First-principles data

P4O7 (space group P1) | r2SCAN, on the structure from HSE06, of the electrons alone, at long wavelengths | index of refraction computed with r²SCAN: 1.593 | optical birefringence from the r2SCAN functional: 0.149
Hg2SO4 (space group C2) | r2SCAN, on the structure from HSE06, of the electrons alone, at long wavelengths | index of refraction computed with r²SCAN: 1.888 | optical birefringence from the r2SCAN functional: 0.482; vs measured: Hg2SO4 (P2/c): refractive index = 1.796 (at 589 nm, least principal value)
CaC2O2N2 (space group R3c) | r2SCAN, on the structure from HSE06, of the electrons alone, at long wavelengths | index of refraction computed with r²SCAN: 1.759 | optical birefringence from the r2SCAN functional: 0.302
HgGaF4 (space group No. 2) | r2SCAN, on the structure from HSE06, of the electrons alone, at long wavelengths | index of refraction computed with r²SCAN: 1.605 | optical birefringence from the r2SCAN functional: 0.281
MgHF (space group No. 12) | r2SCAN, on the structure from HSE06, of the electrons alone, at long wavelengths | index of refraction computed with r²SCAN: 1.425 | optical birefringence from the r2SCAN functional: 0.163